We ran r2SCAN+rVV10 on CuSbAsTe in R-3m and found that its average imaginary part of the interband relative permittivity (800–2500 nm) is 17.
When Ta3Rh4In in Pmma is calculated with r2SCAN meta-GGA, the average Bader volume of Ta is 13.8 Å3, the average Bader volume of Rh is 17.6 Å3 and the average Bader volume of In is 15.1 Å3.
We ran r2SCAN meta-GGA on Mg4GaSn2 in P1 and found that its Ga 4s contribution to N(EF) in states per eV per Ga atom is 0.039, its Ga 4p contribution to N(EF) in states per eV per Ga atom is 0.55, its Sn 5s contribution to N(EF) in states per eV per Sn atom is 0.046 and its Sn 5p contribution to N(EF) in states per eV per Sn atom is 0.47.
When MgAgAu6 in P-6m2 is calculated with r2SCAN meta-GGA, the volume-normalized absorption cross section of a small nanosphere in water (400–700 nm) is 30 μm²/μm³ and the volume-normalized absorption cross section of a small nanosphere in water (700–1350 nm) is 1.8 μm²/μm³.
We ran r2SCAN meta-GGA on MgHf3In4 in Pmna and found that its plasma energy ħω_p is 2.44 eV, its root-mean-square Fermi velocity is 3.16 ×10⁵ m/s, its interconnect figure of merit ρλ is 28.2 ×10⁻¹⁶ Ω m², its minimum plasma frequency is 2.20 eV, its Drude plasma energy (maximum over directions) is 2.82 eV and its product of bulk resistivity and mean free path (ρ0λ) along the optimal axis is 22.2 ×10⁻¹⁶ Ω m².
When LaAg2Sn in Fm-3m is calculated with r2SCAN meta-GGA, the La 5d contribution to N(EF) in states per eV per La atom is 0.58, the La 4f contribution to N(EF) in states per eV per La atom is 0.19, the Ag 4d contribution to N(EF) in states per eV per Ag atom is 0.038, the Sn 5s contribution to N(EF) in states per eV per Sn atom is 0.10 and the Sn 5p contribution to N(EF) in states per eV per Sn atom is 0.33.
We ran r2SCAN+rVV10 on BaCuBi in P-6m2 and found that its electronic density of states N(EF) with SO coupling is 0.14 per eV per atom.
When CaHf(SO4)3 in R3c is calculated with r2SCAN meta-GGA, the Hf NQCC (absolute value) is 254 MHz, the highest-frequency Hf NQR line is 54.5 MHz, the Vzz(S) is -4.06 ×10²¹ V/m², the asymmetry parameter η of the S EFG tensor is 0.42, the S NQCC (absolute value) is 6.82 MHz and the highest-frequency S NQR line is 3.51 MHz.
When Pt3GeSi2 in P21/m is calculated with r2SCAN meta-GGA, the Vzz(Ge) is -10.9 ×10²¹ V/m², the asymmetry parameter η of the Ge EFG tensor is 0.31, the Ge NQCC (absolute value) is 51.7 MHz and the highest-frequency Ge NQR line is 8.54 MHz.
We ran r2SCAN+U on Li2VOF4 in Cc and found that its average electron effective mass is 4.40 mₑ.
When SrMgSn2 in P4/mmm is calculated with r2SCAN meta-GGA, the atomic volume is 27.6 Å³ per atom.
We ran r2SCAN meta-GGA on SrYCuS3 in Pnma and found that its energy offset between the first and second valence bands is 0.00 eV.
When ZrRh4Pt7 in P-1 is calculated with r2SCAN meta-GGA, the minimum Rh–Rh interatomic distance is 2.70 Å, the nearest-neighbour Rh–Pt distance is 2.72 Å, the minimum Pt–Pt interatomic distance is 2.73 Å and the nearest-neighbour Zr–Pt distance is 2.77 Å.
We ran r2SCAN meta-GGA on BaMg2Ga in Cmcm and found that its ε″ (interband, 0.5 eV) is 30, its ε″ (interband, 0.75 eV) is 24, its ε″ (interband, 1 eV) is 25, its ε″ (interband, 1.25 eV) is 23, its ε″ (interband, 1.5 eV) is 24 and its ε″ (interband, 2 eV) is 22.
When Ca3MoN3 in Cmcm is calculated with r2SCAN meta-GGA, the average Ca Bader charge is 1.43 e, the average Mo Bader charge is 0.91 e and the average N Bader charge is -1.73 e.
We ran r2SCAN meta-GGA on NbRhPtZn in I-4m2 and found that its spectral reflectance R(λ) at 450 nm is 56 %, its spectral reflectance R(λ) at 550 nm is 54 %, its spectral reflectance R(λ) at 633 nm is 51 % and its spectral reflectance R(λ) at 650 nm is 51 %.